Calculated properties

[CCSD(T)//ωB97X-D3(BJ)] the gas-phase dissociative ionization e⁻ + B(vinyl) → B + C2H3⁺ + 2 e⁻ (remark: not checked against measurements): minimum energy thermochemically required for the reaction at 0 K = 12.84 eV
[B2GP-PLYP-D3(BJ)//ωB97X-D3(BJ)] gas-phase dissociative electron attachment e⁻ + SnEtCl2 → SnCl2⁻ + C2H5 (remark: not checked against measurements): minimum energy thermochemically required for the reaction at 0 K = -0.75 eV
[r2SCAN-D4//ωB97X-D3(BJ)] the gas-phase dissociative electron attachment e⁻ + GaH2(OSiMe3) → GaH2⁻ + OSiMe3 (remark: not checked against measurements): minimum energy thermochemically required for the reaction at 0 K = 3.45 eV
[ωB97M-V//ωB97X-D3(BJ)] electron-impact fragmentation of PtOBr gas into the cation PtO⁺ and the atomic anion Br⁻ (remark: not checked against measurements; a ground state's spin is unsure; spin-contaminated): minimum energy thermochemically required for the reaction at 0 K = 9.15 eV
[B2GP-PLYP-D3(BJ)//ωB97X-D3(BJ)] gas-phase dissociative electron attachment e⁻ + SiCpF → SiCp + F⁻ (remark: not checked against measurements): minimum energy thermochemically required for the reaction at 0 K = 2.93 eV
[r2SCAN-D4//ωB97X-D3(BJ)] gas-phase electron-impact dissociative ionization e + Co(OH)2 → Co(OH)⁺ + OH + 2e (remark: not checked against measurements): minimum energy thermochemically required for the reaction at 0 K = 12.36 eV
[B2GP-PLYP-D3(BJ)//ωB97X-D3(BJ)] gas-phase electron–SiClBrI2 collision process yielding the SiBrI2⁺ fragment ion, a neutral Cl atom and 2 free electrons (remark: not checked against measurements): minimum energy thermochemically required for the reaction at 0 K = 11.56 eV
[CCSD(T)//ωB97X-D3(BJ)] electron-impact fragmentation of GaH2Cl gas into the cation GaHCl⁺ and the atomic anion H⁻ (remark: not checked against measurements): minimum energy thermochemically required for the reaction at 0 K = 10.16 eV